Simulation summary

ScTlS₂ in R3̄m / DFT (LDA) (remark: doubtful: it includes the strain energy of another functional's geometry) / formation energy -1.46 eV/atom
YAlO₂S in P4mm / SevenNet-l3i5+D3(BJ) (machine-learned potential) / formation energy -2.87 eV/atom
InGa₇Sb₈ in F4̄3m / PET-OMat-S (machine-learned potential) / formation energy -0.13 eV/atom
W₂MoAl in P4₂/mmc / TM / formation energy -0.12 eV/atom
CaLaZn₂As₂ in P3̄m1 / DFT-r2SCAN / formation energy -0.89 eV/atom
AgAl5 in P-1 / DFT-HSE06 (remark: doubtful: it includes the strain energy of another functional's geometry) / formation energy 0.00 eV/atom
Ta₃Ir₅ in Amm2 / MS-PBEl / formation energy -0.60 eV/atom
KHCl₂ in I4/mcm / r²SCAN-L / formation energy -1.40 eV/atom